[r2SCAN+SOC] Sc3YO6 (Ia-3): spin splitting ΔEVB = 0.00 meV, α (VB spin splitting) = 0.00 eV Å, magnitude of the conduction-band spin splitting = 0.00 meV, k-linear conduction-band spin-splitting coefficient = 0.00 eV Å
[r2SCAN+SOC] C6H6BrClKNO3S (P21/c): spin splitting ΔEVB = 0.00 meV, α (VB spin splitting) = 0.00 eV Å, magnitude of the conduction-band spin splitting = 0.00 meV, k-linear conduction-band spin-splitting coefficient = 0.00 eV Å